{"formula": "TaMo15", "sg": "Pm-3m", "case": "neutral H interstitial, 32-atom cell, Ta-rich", "xc": "r²SCAN+SOC", "remark": "doubtful: it includes the strain energy of another functional's geometry", "formation energy E_f [eV]": 0.55}
{"formula": "PbSiCSn", "sg": "C2", "xc": "r²SCAN", "average volume per atom [Å³ per atom]": 21.1}